DFT results

We ran Boltzmann equation in r2SCAN+U on Mn3NF3 (space group Pm-3m) (temperature: 300) (remark: without scattering by spins) and found that its average lattice thermal conductivity at 300 K (r2SCAN+U) is 6.10 W/(m·K), its lowest directional κL at 300 K (r2SCAN+U, phonon BTE) is 6.10 W/(m·K) and its lattice thermal conductivity anisotropy κ_max/κ_min at 300 K (r2SCAN+U, BTE) is 1.00.